non-crystalline Ti0.8Hf0.13Ta0.07O2.04 by r2SCAN with HSE06's shift (remark: a learned potential made the glass) => computed Tauc gap energy ET 4.10 eV, n(633 nm) 2.364
non-crystalline Ta0.65Si0.21Hf0.14O2.325 by r2SCAN+rVV10 (remark: a learned potential made the glass) => mass per unit volume 6.724 g/cm3, Young modulus 86.1 GPa, average cation CN 5.30, average bond distance 1.917 Å, formation energy E_f -3.09 eV atom⁻¹
amorphous Si74Ba15B11 oxide by r2SCAN+rVV10 (remark: a learned potential made the glass) => mass per unit volume 2.808 g/cm3, Young modulus 56.7 GPa, average cation CN 4.42, average bond distance 1.907 Å, formation energy E_f -3.00 eV atom⁻¹
amorphous Al37Si33B30 oxynitride with 21% N by r²SCAN (remark: a learned potential made the glass) => ε(0) 5.68
non-crystalline As0.27S0.73 by r2SCAN+rVV10 (remark: a learned potential made the glass) => mass per unit volume 2.746 g/cm3, Young modulus 13.6 GPa, average number of nearest neighbors per atom 2.26, average bond distance 2.219 Å, formation energy E_f -0.00673 eV atom⁻¹
non-crystalline Ge0.2Si0.2Sb0.29Te0.31 by r2SCAN with HSE06's shift (remark: a learned potential made the glass; this method failed a lab check: Tauc gap, between like materials) => computed Tauc gap energy ET 0.389 eV
non-crystalline aluminum hafnium silicon oxynitride (Hf/(Al+Hf+Si) = 0.36, Si/(Al+Hf+Si) = 0.27, N/(N+O) = 0.1) by r2SCAN+rVV10 (remark: a learned potential made the glass) => mass per unit volume 5.589 g/cm3, Young modulus 140 GPa, average cation CN 5.05, average bond distance 1.917 Å, formation energy E_f -3.10 eV atom⁻¹
non-crystalline Zr0.87La0.13O1.94 by r2SCAN with HSE06's shift (remark: a learned potential made the glass) => computed Tauc gap energy ET 5.12 eV, n(633 nm) 2.170
amorphous Hf79Y21 oxide by r²SCAN (remark: a learned potential made the glass) => ε(0) 19.4
non-crystalline Sn0.77Ga0.23O1.89 by r2SCAN with HSE06's shift (remark: a learned potential made the glass) => n(633 nm) 2.067
non-crystalline Ti0.6Zr0.4O2 by r²SCAN (remark: a learned potential made the glass) => ε(0) 28.6
non-crystalline Si0.16As0.3Se0.27S0.27 by r²SCAN (remark: a learned potential made the glass) => ε(0) 7.32
non-crystalline Al0.48Si0.35La0.17O1.675 by r²SCAN (remark: a learned potential made the glass) => ε(0) 8.87
non-crystalline Si0.17Se0.83 by r2SCAN+D3 (remark: a learned potential made the glass) => energy of formation -0.166 eV atom⁻¹
non-crystalline Nb0.48Hf0.26Y0.2Zr0.06O2.14 by r2SCAN+rVV10 (remark: a learned potential made the glass) => mass per unit volume 5.919 g/cm3, Young modulus 94.5 GPa, average cation CN 6.15, average bond distance 2.095 Å, formation energy E_f -3.31 eV atom⁻¹
non-crystalline Mg0.51Si0.49O1.49 by r²SCAN (remark: a learned potential made the glass) => energy of formation -2.925 eV atom⁻¹
non-crystalline Si0.85Sr0.15O1.85 by a learned potential => density (d) 2.552 g/cm3, number of atoms per unit volume 65.75 atoms/nm³, average cation coordination 4.371
amorphous Si82Al18 oxide by r²SCAN (remark: a learned potential made the glass) => energy of formation -2.929 eV atom⁻¹
a-W0.45Mo0.22B0.33 by r²SCAN (remark: a learned potential made the glass) => mass per unit volume 13.93 g/cm3, average number of nearest neighbors per atom 11.6, average bond distance 2.632 Å, formation energy E_f 0.0319 eV atom⁻¹
a-Fe0.7Zr0.06B0.24 by r²SCAN (remark: a learned potential made the glass) => mass per unit volume 7.204 g/cm3, average number of nearest neighbors per atom 12.1, average bond distance 2.488 Å, formation energy E_f -0.0261 eV atom⁻¹
amorphous As41Ge28Se31 by r2SCAN+rVV10 (remark: a learned potential made the glass) => mass per unit volume 4.673 g/cm3, Young modulus 28.3 GPa, average number of nearest neighbors per atom 2.96, average bond distance 2.448 Å, formation energy E_f -0.0285 eV atom⁻¹
non-crystalline Zn0.53Al0.24In0.23O1.235 by r²SCAN (remark: a learned potential made the glass) => ε(0) 13.2
non-crystalline hafnium lanthanum oxynitride (La/(Hf+La) = 0.38, N/(N+O) = 0.27) by r2SCAN+rVV10 (remark: a learned potential made the glass) => mass per unit volume 8.244 g/cm3, Young modulus 124 GPa, average cation CN 6.24, average bond distance 2.290 Å, formation energy E_f -3.16 eV atom⁻¹
non-crystalline As0.07P0.13Se0.8 by r2SCAN+rVV10 (remark: a learned potential made the glass) => mass per unit volume 4.029 g/cm3, Young modulus 13.2 GPa, average number of nearest neighbors per atom 2.20, average bond distance 2.346 Å, formation energy E_f 0.0446 eV atom⁻¹
non-crystalline Ti0.73Ge0.18Ta0.09O2.045 by r2SCAN with HSE06's shift (remark: a learned potential made the glass) => computed Tauc gap energy ET 4.12 eV, n(633 nm) 2.261
non-crystalline In0.54Hf0.27Al0.19O1.635 by r2SCAN with HSE06's shift (remark: a learned potential made the glass) => n(633 nm) 2.020
non-crystalline Al0.68Mg0.18P0.14O1.55 by r2SCAN+rVV10 (remark: a learned potential made the glass) => mass per unit volume 2.987 g/cm3, Young modulus 121 GPa, average cation CN 4.54, average bond distance 1.813 Å, formation energy E_f -3.06 eV atom⁻¹
non-crystalline Sn0.47Zn0.39In0.08Ge0.06O1.57 by r²SCAN (remark: a learned potential made the glass) => ε(0) 14.1
non-crystalline C-H (29 at.% H, balance C, 2.897 g/cc) by r2SCAN+rVV10 (remark: a learned potential made the glass) => Young modulus 616 GPa, average number of nearest neighbors per atom 3.80, average bond distance 1.500 Å, formation energy E_f 0.372 eV atom⁻¹, scalar pressure 35 GPa
non-crystalline Ta0.95Ti0.05O2.48 by r2SCAN with HSE06's shift (remark: a learned potential made the glass) => computed Tauc gap energy ET 4.48 eV, n(633 nm) 2.131
amorphous Si55P29Ti16 oxide by r2SCAN+rVV10 (remark: a learned potential made the glass) => mass per unit volume 2.539 g/cm3, Young modulus 64.7 GPa, average cation CN 4.17, average bond distance 1.646 Å, formation energy E_f -2.79 eV atom⁻¹
non-crystalline As0.32Sb0.36Se0.32 by r²SCAN (remark: a learned potential made the glass) => ε(0) 29.4